First-principles data

When a 2D sheet of C (-1.5% uniaxial strain along a shortest lattice vector) is calculated with LCBOP (force field), the E_strain is 5.961 meV per atom and the uniaxial membrane stress (negative in compression) is -4.923 N/m.

When MgZnO₂ (R3m, No. 160) (+2% biaxial strain in the (10-10) plane) is calculated with rigid-ion Morse (force field), the E_strain is 4.719 meV per atom and the half-trace of the in-plane stress tensor (compression negative) is 3.182 GPa.